Computed values

We ran PET-OMat-S (machine-learned potential) on orthorhombic dipotassium fluorophosphate (Pnma) (uniaxial ε_[100] = +2.4%, ε⊥ = 0) and found that its energy relative to the unstrained structure is 0.957 meV atom⁻¹ and its σ_uniaxial (tensile > 0) is 0.707 GPa.
When CaCoNiSb2 (I-4m2) is calculated with PBEsol, the atomic volume is 20 Å³/atom.
We ran r2SCAN+rVV10 on monoclinic Sn3GeSe4 (Pm) (biaxial ε∥ = +1%, (001) plane) and found that its unit cell dimension a is 4.621 angstrom, its b-axis lattice constant is 4.084 angstrom, its c lattice constant is 11.32 angstrom, its crystallographic density Dx is 5.787 g/cm³, its ⟨dNN⟩ is 2.685 angstrom and its shortest Sn–neighbor distance in the first coordination shell is 2.732 angstrom.
When rhombohedral Ga5AlP3Sb3 (R3) is calculated with PET-OMat-S (machine-learned potential), the G_VRH is 29.60 GPa, the polycrystalline Young's modulus (Hill) is 75.44 GPa, the second-order elastic constant C11 is 97.34 GPa, the second-order elastic constant C12 is 38.65 GPa, the second-order elastic constant C13 is 26.50 GPa and the second-order elastic constant C33 is 124.6 GPa.